Ag₂ZnSnS₄ (silver zinc tin sulfide) (space group #121), +1.5% biaxial strain in the (001) plane
functional: HSE06 hybrid DFT
unit cell dimension a: 5.597 Å
cell parameter along the c axis: 12.00 Å
D_calc: 4.665 g/cc
mean nearest-neighbour (NN) spacing: 2.437 Å
shortest Ag–neighbor distance in the first coordination shell: 2.566 Å
longest Ag–neighbour distance in the first coordination sphere: 2.566 Å
experiment: unstrained Ag2ZnSnS4 (pirquitasite, I-4): density 4.822 g/cm³ (X-ray density, natural mineral); unstrained Ag2ZnSnS4 (pirquitasite, stannite type, I-42m): a = 5.786, c = 10.829 Å

Pd₂ZrO₆ (space group #162)
functional: r2SCAN meta-GGA
unit cell dimension a: 5.092 Å
cell parameter along the c axis: 4.529 Å
D_calc: 6.531 g/cc
mean nearest-neighbour (NN) spacing: 2.002 Å

W₃Nb (space group #225)
functional: r2SCAN meta-GGA
unit cell dimension a: 6.395 Å
D_calc: 16.37 g/cc
mean nearest-neighbour (NN) spacing: 2.769 Å
minimum distance from W to any other atom: 2.769 Å

ZnGeN2 (space group R-3m), -1% biaxial strain in the (10-10) plane
functional: r2SCAN meta-GGA
unit cell dimension a: 2.962 Å
cell parameter along the c axis: 14.94 Å
D_calc: 7.343 g/cc
mean nearest-neighbour (NN) spacing: 2.061 Å
shortest Ge–neighbor distance in the first coordination shell: 2.016 Å
longest Ge–neighbour distance in the first coordination sphere: 2.041 Å

MgGeSe₂ (space group #164)
functional: DFT (PBEsol)
unit cell dimension a: 3.900 Å
cell parameter along the c axis: 6.523 Å
D_calc: 4.925 g/cc
mean nearest-neighbour (NN) spacing: 2.762 Å

SnAgRh₂ (space group #225)
functional: r2SCAN meta-GGA
unit cell dimension a: 6.332 Å
D_calc: 11.31 g/cc
mean nearest-neighbour (NN) spacing: 2.742 Å

AlTa₂ZrC₂ (space group #194)
functional: r2SCAN meta-GGA
unit cell dimension a: 3.164 Å
cell parameter along the c axis: 19.27 Å
D_calc: 10.02 g/cc
mean nearest-neighbour (NN) spacing: 2.310 Å

ZrRb₂Cl₂Br₄ (space group #12), -2% uniaxial strain along [010]
functional: r2SCAN meta-GGA
unit cell dimension a: 12.65 Å
unit-cell parameter b: 7.391 Å
cell parameter along the c axis: 6.276 Å
D_calc: 3.715 g/cc
mean nearest-neighbour (NN) spacing: 2.755 Å
shortest Br–neighbor distance in the first coordination shell: 2.638 Å